First-principles data

Br2 Cl4 Cs2 Re1 in I4/mmm by r2SCAN+rVV10 shifted to the HSE06 gap => index of refraction at 589 nm for light polarized perpendicular to the c-axis 1.91, refractive index along the c axis at 589 nm 2.00
Pt2 Sn2 V1 Y1 in Pmn21 by r2SCAN shifted to the HSE06 gap => refractive index along the a axis at 589 nm 4.38, b-axis refractive index at 589 nm 4.92, refractive index along the c axis at 589 nm 4.81
CsAuSiH6 in P1 by r2SCAN shifted to the HSE06 gap => refractive index at 589 nm for light polarized at 29° to a 1.81, refractive index n at 6° from [010] (λ = 589 nm) 1.83, n(589 nm) at 47° from c 1.88
(NH4)2HAsO4 in P21/c by r2SCAN+rVV10 shifted to the HSE06 gap => refractive index at 589 nm nearly normal to the ab plane 1.56, refractive index at 589 nm for light polarized at 5° to a 1.58, b-axis refractive index at 589 nm 1.59
BaAg2SiSe2S2 in C2 by r2SCAN+rVV10 shifted to the HSE06 gap => refractive index at 589 nm normal to the bc plane 2.52, b-axis refractive index at 589 nm 2.68, refractive index along the c axis at 589 nm 2.71
O5 P1 Sr1 V1 in C2/c by r2SCAN+U shifted to the HSE06 gap => refractive index at 589 nm normal to the bc plane 1.72, b-axis refractive index at 589 nm 1.77, refractive index along the c axis at 589 nm 3.51
Cr1 In3 S6 in R3 by r2SCAN shifted to the HSE06 gap => index of refraction at 589 nm for light polarized perpendicular to the c-axis 3.12, refractive index along the c axis at 589 nm 3.15
Ba3Al2MoO8 in P-3m1 by r2SCAN+U shifted to the HSE06 gap => index of refraction at 589 nm for light polarized perpendicular to the c-axis 1.95, refractive index along the c axis at 589 nm 2.09
Co1 Er1 O3 in Pnma by r2SCAN+U shifted to the HSE06 gap => refractive index along the a axis at 589 nm 2.49, b-axis refractive index at 589 nm 2.43, refractive index along the c axis at 589 nm 2.44
Ba2 Hf1 Mg1 S5 in Cmc21 by r2SCAN+rVV10 shifted to the HSE06 gap => refractive index along the a axis at 589 nm 2.56, b-axis refractive index at 589 nm 2.53, refractive index along the c axis at 589 nm 2.38
K2LiV5O14·5H2O in P-1 by r2SCAN shifted to the HSE06 gap => refractive index at 589 nm for light polarized at 7° to a 2.03, n(589 nm) at 48° from c 2.04, refractive index n at 35° from [010] (λ = 589 nm) 2.08
CoHPO3·H2O in Pca21 by r2SCAN+U+rVV10 shifted to the HSE06 gap => refractive index along the a axis at 589 nm 1.67, b-axis refractive index at 589 nm 1.65, refractive index along the c axis at 589 nm 1.66
Cs1 P2 S7 Sc1 in C2 by r2SCAN+rVV10 shifted to the HSE06 gap => refractive index at 589 nm nearly normal to the ab plane 2.22, b-axis refractive index at 589 nm 2.29, refractive index at 589 nm for light polarized at 5° to a 2.36
Cs2CuHgBr6 in I4/mmm by r2SCAN+rVV10 shifted to the HSE06 gap => index of refraction at 589 nm for light polarized perpendicular to the c-axis 2.20, refractive index along the c axis at 589 nm 2.27
Cu3 S2 Se2 V1 in Cmm2 by r2SCAN shifted to the HSE06 gap => refractive index along the a axis at 589 nm 3.34, b-axis refractive index at 589 nm 3.24, refractive index along the c axis at 589 nm 3.26
FrPH in P1 by r2SCAN+rVV10 shifted to the HSE06 gap => n(589 nm) at 34° from c 1.98, refractive index at 589 nm for light polarized at 12° to a 2.00, refractive index n at 46° from [010] (λ = 589 nm) 2.19
Cs2 Ge1 O3 in P21/c by r2SCAN shifted to the HSE06 gap => b-axis refractive index at 589 nm 1.69, n(589 nm) at 33° from c 1.69, refractive index at 589 nm for light polarized at 15° to a 1.71
Cl2 H8 N2 O2 Pt1 in P21/m by r2SCAN+rVV10 shifted to the HSE06 gap => b-axis refractive index at 589 nm 1.76, refractive index at 589 nm for light polarized at 15° to a 1.90, n(589 nm) at 14° from c 1.95
Ir1 Nd3 O7 in P21/c by r2SCAN shifted to the HSE06 gap => b-axis refractive index at 589 nm 2.42, n(589 nm) at 35° from c 2.52, refractive index at 589 nm for light polarized at 14° to a 2.57
BaTiF6 in R-3 by r2SCAN shifted to the HSE06 gap => index of refraction at 589 nm for light polarized perpendicular to the c-axis 1.54, refractive index along the c axis at 589 nm 1.55
C16H12CdN10O6 in P-1 by r2SCAN+rVV10 shifted to the HSE06 gap => n(589 nm) at 13° from c 1.53, refractive index n at 29° from [010] (λ = 589 nm) 1.92, refractive index at 589 nm for light polarized at 22° to a 2.36
Cr2 F5 in C2/c by r2SCAN+U shifted to the HSE06 gap => refractive index at 589 nm for light polarized at 46° to a 1.60, b-axis refractive index at 589 nm 1.61, n(589 nm) at 15° from c 1.66
Br6 Cu2 Ge1 K2 in C2/m by r2SCAN+rVV10 shifted to the HSE06 gap => n(589 nm) at 7° from c 2.19, b-axis refractive index at 589 nm 2.23, refractive index at 589 nm for light polarized almost perpendicular to the bc plane 2.34
Cs2 Fe1 Se2 in Ibam by r2SCAN+rVV10 shifted to the HSE06 gap => refractive index along the a axis at 589 nm 2.06, b-axis refractive index at 589 nm 2.05, refractive index along the c axis at 589 nm 2.71